First-principles data

## orthorhombic Ca2Al2O5 (calcium aluminum oxide) (Pmc21, no. 26)
r2SCAN results
formation energy per atom: -3.29 eV/atom
experimental value: Ca2Al2O5 (phase not stated): formation enthalpy = -707 kcal/mol (298 K)

## hexagonal CsK2Zn3As3 (cesium potassium zinc arsenide) (P-62m, no. 189)
HSEsol results
calculated lowest direct bandgap: 1.10 eV
density ρ: 4.25 g/cm³
decomposition energy (negative if stable): 20 meV per atom

## LuBiO2Se (Cmcm)
r2SCAN+rVV10 results
cell volume per atom: 17.3 Å^3/atom

## Cs2BrCl (R-3m)
r2SCAN+rVV10 results
calculated lowest direct bandgap: 5.04 eV

## trigonal S25 Se3 V14 (P3, no. 143)
HSE06 results
calculated energy gap: 0.75 eV

## Heusler Ru2TiAl (Fm-3m, no. 225)
PBEsol results
electron-phonon-coupling-weighted log-average phonon energy: 22.0 meV
London magnetic penetration depth of the defect-free crystal: 49 nm
ξ_clean: 215 nm
superconducting gap variation over the Fermi surface: 65 %
λ⟨ω²⟩: 294 meV²

## orthorhombic BeCrVO4 (beryllium chromium vanadium oxide) (Pnma, no. 62)
r2SCAN results
largest atom-resolved magnetic moment: 2.40 μB
spontaneous magnetization: 0.00 T
ferromagnetic stabilization energy relative to the lowest competing magnetic order: -26 meV per magnetic atom

## orthorhombic BaV2O6 (barium vanadium oxide) (C222, no. 21)
r2SCAN results
formation energy per atom: -2.84 eV/atom
experimental value: formation enthalpy = -2282 kJ/mol (298 K)

## rhombohedral Gd4Ag15ZnIn4 intermetallic (R3m, no. 160)
r2SCAN results
remark: the magnetic order is undecided
net magnetic moment μ: 1.20 μ_B/atom

## trigonal Ba3Au intermetallic (P3112, no. 151)
r2SCAN results
formation energy per atom: -0.43 eV/atom

## monoclinic KHg5Br11 (potassium mercury bromide) (C2/m, no. 12)
r2SCAN+D3 results
net magnetic moment μ: 0.00 μ_B/atom

## Ni6B (Ccce)
r2SCAN results
net magnetic moment μ: 0.33 μ_B/atom

## monoclinic Cl3 Cu3 Hg2 S2 (C2/m, no. 12), gap: HSE06, wavelength: 589, thickness: 500
r2SCAN+rVV10 results
calculated Kane energy parameter of the lowest vertical band-to-band transition: 0.00 eV

## Sr2TiReO6 (P4/mmm)
r2SCAN+U results
density ρ: 6.86 g/cm³
decomposition energy (negative if stable): 19 meV per atom

## tetragonal SmZn2Ga2 intermetallic (I4/mmm, no. 139)
r2SCAN results
cell volume per atom: 18.4 Å^3/atom

## B2 PtAl, spin-restricted
PBE results
formation energy per atom: -0.92 eV/atom
experimental value: PtAl (P213): formation enthalpy = -47.95 kcal/mol (298 K)

## trigonal CaMgCu2As2 (calcium magnesium copper arsenide) (P-3m1, no. 164)
HSE06 results
HSE06 band gap: 0.39 eV

## chalcopyrite InGaAs2
r2SCAN+rVV10 results
net magnetic moment μ: 0.00 μ_B/atom

## rhombohedral Ge2 O3 Rb2 (R-3m, no. 166)
HSE06 results
calculated lowest direct bandgap: 2.03 eV

## cubic LaMnNi4 intermetallic (F-43m, no. 216), transition: Curie
PBE force theorem, Monte Carlo results
Curie temperature from the magnetic force theorem: 260 K

## trigonal Mg2ZnN2 (magnesium zinc nitride) (P3m1, no. 156)
r2SCANh results
cell volume per atom: 11.2 Å^3/atom

## Sc3HgN (Pm-3m)
PBE results
formation energy per atom: -1.09 eV/atom

## monoclinic Al1 Na1 O8 S2 (C2/m, no. 12)
r2SCAN results
density ρ: 2.88 g/cm³
decomposition energy (negative if stable): -5 meV per atom
atomisation energy per atom: 4.79 eV/atom
experimental value: density = 2.85 g/cm³ (monoclinic)

## triclinic Ba3 Ca2 O12 Sr1 W2 (P1, no. 1)
r2SCAN results
density ρ: 6.48 g/cm³
decomposition energy (negative if stable): 8 meV per atom
atomisation energy per atom: 6.17 eV/atom

## SOCl2 (P-1)
rev-vdW-DF2 results
formation energy per atom: -0.68 eV/atom

## CaBiF7 (C2/c)
r2SCAN results
cell volume per atom: 14.2 Å^3/atom

## Li2Ni2TeO6 (Cm)
HSE06 results
calculated lowest direct bandgap: 4.27 eV
density ρ: 4.87 g/cm³

## CuB4S2 (F23)
r2SCANh results
net magnetic moment μ: 0.00 μ_B/atom

## tetragonal LuNbO4 (lutetium niobium oxide) (I41/amd, no. 141)
r2SCAN results
shear modulus: 35 GPa
Young's modulus: 98 GPa

## orthorhombic LiCuMn3S4 (lithium copper manganese sulfide) (Pban, no. 50)
PBE results
net magnetic moment μ: 0.00 μ_B/atom

## Ho5O5Br3Cl2 (P4/n)
a learned potential, harmonic, on a structure that the potential relaxed and DFT didn't results
frequency of the softest zone-centre optic mode with a machine-learning interatomic potential (negative when imaginary): 6 1/cm
highest Γ-point phonon frequency without LO-TO splitting (machine-learning potential): 606 1/cm
phonon ω_min over cell-doubling q (ML potential, < 0 if imaginary): 4 1/cm
frequency of the most unstable phonon mode with a machine-learned interatomic potential (negative, or 0 if all modes are stable): 0 1/cm
maximum phonon frequency (machine-learning potential): 635 1/cm
average phonon frequency from a machine-learning interatomic potential: 239 1/cm

## tetragonal As1 Fe2 O5 (I41/amd, no. 141)
r2SCAN results
formation energy per atom: -1.48 eV/atom